β-Si3N4(0001) with a mixed termination of Si-H at 6.0 nm⁻² and NH at 6.0 nm⁻², reaction Si-H* + SiMe3(NMe2) → Si-NMe2* + SiHMe3 (SiMe3(NMe2) = (dimethylamino)trimethylsilane), lateral cell area 1.50 nm², under 10 Pa of gas; transition-state theory on ωB97M-V//r2SCAN+rVV10 (remark: r2SCAN+rVV10 missed its lab check on sticking probabilities; with estimated vibrations); Arrhenius activation energy of the surface reaction starting from the adsorbed state at 250 °C: 2.20 eV; log10 k_fwd (k_fwd in s⁻¹, adsorbed reactant) at 250 °C: -11.0; lg(k_rev/s⁻¹), T = 250 °C: -8.7; log10 of the probability of reaction per gas-surface collision at 250 °C: -23.2
a-InGaZnO4 (cooling rate 3 K/ps), O atom (bonded to 2 In, 1 Ga and 1 Zn at 2.04 to 2.19 Å), melt-quench model no. 5, without defects; LAK on r2SCAN geometries (remark: such values missed their lab check; a learned potential made the glass; the sign means little, as η is near 1); ¹⁷O quadrupolar coupling constant C_Q: 2.50 MHz
MoOF(ads) → MoF(ads) + O(ads) on Mo(110) at a C precoverage of 8.9 nm⁻², cell cross-section 1.12 nm^2; optB88-vdW//rev-vdW-DF2 (remark: the same calculation in rev-vdW-DF2 missed its lab check on clean surfaces' barriers; the surface itself rearranges; the layer rearranges into a higher form than its reference, and a lower one may exist; an adsorbed state may be short-lived; the layer has a lower arrangement that the search missed; may include a further rebuilding of the surface); intrinsic activation energy of the surface step, from the adsorbed reactant: 0.13 eV
the gas-phase reaction [Mo(NH2)4]2 → 2 Mo(NH2)4; a collision-limit estimate on r2SCAN-D4//PBE0-D3(BJ) (remark: not checked against measurements; the functionals disagree widely; the program warned about an electronic state); log10 of the upper limit to the high-pressure-limit rate constant (s⁻¹) at 200 °C: -9.6; log10 of the upper limit to the high-pressure-limit rate constant (s⁻¹) at 300 °C: -4.4; log10 of the upper limit to the high-pressure-limit rate constant (s⁻¹) at 400 °C: -0.7
HfF4(100) surface with one added formula unit of HfF4, reaction Hf* + F* + Hacac(g) → Hf(acac)* + HF(g) at the added Hf atom (originally bonded to 6 F), 1.52 nm^2 surface supercell; HSE06-D3(BJ)//r2SCAN+rVV10 (remark: not checked against measurements); reaction energy for uptake of the ligand: -1.12 eV
SiHOC(CH3)(CHC(CH3)(O))* → SiOC(CH3)(CHC(CH3)(O))* + H* on Ni/Si-terminated NiSi(111); r2SCAN+rVV10//rev-vdW-DF2 (remark: the same calculation in rev-vdW-DF2 missed its lab check; the saddle has no imaginary mode on a rigid slab; the saddle is mainly another motion than the bond's breaking); intrinsic activation energy of the surface step, from the adsorbed reactant: 0.40 eV
I4/mmm Pt2Si(112) under a thin melt-quenched SiO2 layer, layer of 40 atoms per nm², mean of 2 samples, 137 Å² surface cell; LAK + Boltzmann transport (remark: the same calculation in r2SCAN missed its lab check on pure metals; a learned potential made the layer); surface diffuseness 1 − p (0 = fully specular): 0.891; current-direction-averaged slope of film resistivity versus inverse thickness per surface, thick-film limit: 26.71 μΩ cm nm; resistivity increase due to surface scattering times film thickness, per surface, for thick films carrying current along [11-1]: 23.85 μΩ cm nm; resistivity increase due to surface scattering times film thickness, per surface, for thick films carrying current along [1-10]: 29.52 μΩ cm nm
cubic Y2O3, B_i defect; DFT-HSE06; distance between B and its nearest neighbor O in the +3 charge state: 1.38 Å; distance between B and its nearest neighbor O in the +1 charge state: 1.41 Å; distance between B and its nearest neighbor O in the 0 charge state: 1.48 Å; distance between B and its nearest neighbor O in the -1 charge state: 1.56 Å